Simulation summary

formula  space group  method  remark  formation energy [eV per atom]
Y₂Pt₃Cu  P6₃/mmc  DFT-HSE06  doubtful: it includes the strain energy of another functional's geometry  -1.10
Cs₃RbAg₂Bi₂  Pm  revTPSS  doubtful: it includes the strain energy of another functional's geometry  -0.27
Yb₃Ag₂HgGe₃  Amm2  DFT (LDA)  -  -0.66
Hf5ScRu4Ni2  I4/mmm  DFT-PBEsol  -  -0.62
ZrTi₂Nb₆  C2/m  PET-MAD-S 1.6 (machine-learned potential)  -  0.04
ScZn₂  P6₃/mmc  PET-OMAD-S (machine-learned potential)  -  -0.38
Mg2CdZn5O8  Pm  AM05  -  -1.75
TiCu₄Al  Cmmm  DFT-PBEsol  -  -0.22
Mo4Rh5Zn  P4/mmm  DFT-HSE06  doubtful: it includes the strain energy of another functional's geometry  -0.30
CoNi₂Al₂  R-3m  DFT-r2SCAN  -  -0.21
Ba2PdPH  P21/m  DFT-HSE06  -  -0.93
InAlO₃  Pnma  DFT-PBEsol  -  -2.33
MgZrSe2  P63/mmc  DFT-r2SCAN  -  -1.43
Ag₇Cu₂  C2/m  DFT-HSE06  -  0.03
YO₂  C2/m  DFT-PBEsol  -  -3.06
Ti3SiO8  Immm  MACE-MPA-0 (machine-learned potential)  -  -3.04